DFT results

Q: What does harmonic transition-state theory on RPBE//rev-vdW-DF2 give for the reaction SiH4* → SiH3* + H* on Si-terminated NbSi2(10-12) precovered with 7.8 CH3 per nm² (1.53 nm² cell) (remark: the surface itself rearranges; the layer rearranges into a higher form than its reference, and a lower one may exist; may include a further rebuilding of the surface; any barrier to entering the layer is left out)?
A: The log10 of the reaction probability per collision from the gas (300 °C, if the layer doesn't block it) is -8.9.

Task: estimate the r²SCAN result for an O atom (bonded to 3 Ga; to 4 Ga without the defect; 1.97 Å from the defect) at an O vacancy (charge +2; the missing O was bonded to 3 Ga; nearest metals Ga at 1.9 Å, Ga at 1.9 Å, Ga at 2.0 Å, Ga at 3.1 Å and Ga at 3.2 Å) in a-Ga₂O₃ (remark: not checked against measurements; a learned potential made the glass; without the cell's charged background, about 0.2 eV higher per unit of positive charge; with the core hole its sign may differ).
Answer: initial-state O 1s binding-energy shift (relative to its element's mean in the defect-free film) -0.14 eV and initial-state O 1s binding-energy shift (relative to the same atom without the defect) 0.06 eV